Computed values

monoclinic HfO2 (space group P21/c), Al on Hf's site next to Al on Hf's site, charge -1, spin 1/2, about C1 symmetry, nucleus: O with 1 Al at 1.95 Å and 2 Hf at 2.01 to 2.03 Å, 2.54 Å from the atom with the most spin by PBEsol on HSE06 geometries (remark: this charge is never the stable one) → isotropic ¹⁷O HFCC -4.34 MHz, axial component of the ¹⁷O hyperfine tensor, (A∥ − A_iso)/2 -8.37 MHz, quadrupolar coupling constant χ of oxygen-17 -0.58 MHz, spin-up minus spin-down electron count in the atom's Voronoi cell 0.051 electrons